First-principles data

* Ni1 Se3 Sr1 Y1 in C2/m: r2SCAN Sr 4d projected DOS at the Fermi level (states/eV per Sr atom) 0.023, Y 4d projected DOS at the Fermi level (states/eV per Y atom) 0.10, Ni 3d projected DOS at the Fermi level (states/eV per Ni atom) 0.98, Se 4p projected DOS at the Fermi level (states/eV per Se atom) 0.073
* Al12 La2 Ni7 in P-6: r2SCAN La 5d projected DOS at the Fermi level (states/eV per La atom) 0.52, La 4f projected DOS at the Fermi level (states/eV per La atom) 0.041, Ni 3d projected DOS at the Fermi level (states/eV per Ni atom) 0.31, Al 3p projected DOS at the Fermi level (states/eV per Al atom) 0.21
* Ni1 Zn2 Zr1 in Cmcm: r2SCAN Zr 4d projected DOS at the Fermi level (states/eV per Zr atom) 1.20, Ni 3d projected DOS at the Fermi level (states/eV per Ni atom) 0.38, Zn 3d projected DOS at the Fermi level (states/eV per Zn atom) 0.017
* CaZn2BiSb in P3m1: r2SCAN+rVV10 Ca 3d projected DOS at the Fermi level (states/eV per Ca atom) 0.004, Zn 3d projected DOS at the Fermi level (states/eV per Zn atom) 0.001, Bi 6s projected DOS at the Fermi level (states/eV per Bi atom) 0.002, Bi 6p projected DOS at the Fermi level (states/eV per Bi atom) 0.054, Sb 5s projected DOS at the Fermi level (states/eV per Sb atom) 0.002, Sb 5p projected DOS at the Fermi level (states/eV per Sb atom) 0.032
* Lu5 O1 Sn3 in I4/mcm: r2SCAN Lu 5d projected DOS at the Fermi level (states/eV per Lu atom) 0.58, Lu 4f projected DOS at the Fermi level (states/eV per Lu atom) 0.001, Sn 5s projected DOS at the Fermi level (states/eV per Sn atom) 0.008, Sn 5p projected DOS at the Fermi level (states/eV per Sn atom) 0.089, O 2p projected DOS at the Fermi level (states/eV per O atom) 0.031
* Ca1 Pt9 Sr2 in R-3m: r2SCAN Sr 4d projected DOS at the Fermi level (states/eV per Sr atom) 0.12, Ca 3d projected DOS at the Fermi level (states/eV per Ca atom) 0.11, Pt 5d projected DOS at the Fermi level (states/eV per Pt atom) 0.61
* Ge4 Pd4 Sc2 Zr1 in Immm: r2SCAN Sc 3d projected DOS at the Fermi level (states/eV per Sc atom) 0.75, Zr 4d projected DOS at the Fermi level (states/eV per Zr atom) 1.31, Pd 4d projected DOS at the Fermi level (states/eV per Pd atom) 0.40, Ge 4s projected DOS at the Fermi level (states/eV per Ge atom) 0.020, Ge 4p projected DOS at the Fermi level (states/eV per Ge atom) 0.44
* Ge2 Mn2 Yb1 in I4/mmm: r2SCAN Yb 5d projected DOS at the Fermi level (states/eV per Yb atom) 0.18, Yb 4f projected DOS at the Fermi level (states/eV per Yb atom) 0.76, Mn 3d projected DOS at the Fermi level (states/eV per Mn atom) 0.48, Ge 4s projected DOS at the Fermi level (states/eV per Ge atom) 0.023, Ge 4p projected DOS at the Fermi level (states/eV per Ge atom) 0.15